We ran WC on InBi(100) in P4/nmm, #129 (14.7 Å slab) and found that its work function is 4.13 eV.